First-principles data

r²SCAN gives cubic Ir$_{7}$Zn (space group Fm$\bar{3}$m) (remark: metallic, and in good metals electrons carry most of the heat) an electronic heat conductivity λ$_{e}$ at 300 K by the Wiedemann–Franz–Lorenz law of 73 W/(m·K), a Pugh ratio (K/G) of 1.90, a compressional wave velocity of 5.28 km/s, a transverse elastic wave velocity v$_{t}$ of 2.93 km/s, a mean sound speed of 3.27 km/s, a characteristic Debye temperature Θ of 402 K and a minimum lattice thermal conductivity of 1.1 W/(m·K).